| Compound | Symmetry | Method | Remark | ΔE$_{mix}$ vs. Fm-3m ScSe and Fm-3m ScN [meV atom⁻¹] |
|---|---|---|---|---|
| cubic Sc$_4$Se$_3$N | Pm-3m, #221 | DFT (LDA) | doubtful: it includes the strain energy of another functional's geometry | 343.3 |